crystal & space group & system & method & remark & minimum principal value of the onsite force-constant tensor Φ$_{ii}$ of the copper atom [eV/Å²] & intermediate principal on-site spring constant k$_{mid}$ of copper [eV/Å²] & on-site IFC of Cu (stiffest axis) [eV/Å²] \\
\hline
4H-silicon carbide & P6$_3$mc & Cu-for-Si substitution, 4H, hexagonal Si site, charge state -2, 1 unpaired electron & PBEsol & rough, as its electronic state depends on the k-points; sensitive to a small gap between the defect's levels & 8.1 & 10.9 & 11.3 \\